Q: What does dielectric-dependent PBE0 give for a-Ge0.7Ta0.3O2.15 on a Ge substrate (remark: a learned potential made the glass; this method failed its lab check)?
A: The computed Eg of the dielectric is 6.829 eV.

Task: estimate the dielectric-dependent PBE0 result for a-Mg0.6Sr0.4O on a 4H-SiC substrate (remark: a learned potential made the glass).
Answer: computed Eg of the dielectric 5.177 eV

Task: estimate the dielectric-dependent PBE0 result for amorphous Si0.8Mg0.2O1.8 on SiGe (remark: a learned potential made the glass; this method failed its lab check).
Answer: computed Eg of the dielectric 8.707 eV

Q: What does dielectric-dependent PBE0 give for a-Al2O3 on a GaP substrate (remark: a learned potential made the glass; this method failed its lab check)?
A: The computed Eg of the dielectric is 7.250 eV.

Q: What does dielectric-dependent PBE0 give for a-Sr0.6Ta0.4O1.6 on a 4H-SiC substrate (remark: a learned potential made the glass)?
A: The computed Eg of the dielectric is 6.160 eV.

Q: What does dielectric-dependent PBE0 give for a-Hf0.7Mg0.3O1.46N0.16 on a GaN substrate (remark: a learned potential made the glass)?
A: The computed Eg of the dielectric is 5.464 eV.

Q: What does dielectric-dependent PBE0 give for a-Ta0.7Hf0.3O2.35 on a 4H-SiC substrate (remark: a learned potential made the glass)?
A: The computed Eg of the dielectric is 5.745 eV.

Q: What does dielectric-dependent PBE0 give for a-Ho0.7Si0.3O1.41N0.16 on a Ge substrate (remark: a learned potential made the glass; this method failed its lab check; 4f levels left out)?
A: The computed Eg of the dielectric is 5.591 eV.

Task: estimate the dielectric-dependent PBE0 result for a-Ga0.6Ta0.4O1.9 on a 4H-SiC substrate (remark: a learned potential made the glass).
Answer: computed Eg of the dielectric 5.891 eV

Task: estimate the dielectric-dependent PBE0 result for amorphous Be0.8Al0.2O1.1 on InGaAs2 (remark: a learned potential made the glass; this method failed its lab check).
Answer: computed Eg of the dielectric 8.001 eV

Q: What does dielectric-dependent PBE0 give for a-Y0.9Ge0.1O1.55 on a GaN substrate (remark: a learned potential made the glass)?
A: The computed Eg of the dielectric is 5.668 eV.

Q: What does dielectric-dependent PBE0 give for a-Zr0.8Ga0.2O1.9 on a GaN substrate (remark: a learned potential made the glass)?
A: The computed Eg of the dielectric is 5.533 eV.